Simulation summary

scandium monoxide (Pmmn), Nᵢ center | r2SCAN meta-GGA | interstitial nitrogen binding energy: 3.09 eV | V(host + one N atom) − V(host): 4.6 Å^3 | change in total magnetic moment of the cell on adding one N atom: 0.00 μ_B
InAsS₃ (Cmc2₁) | rev-vdW-DF2 | formation energy from the elements: -0.37 eV atom⁻¹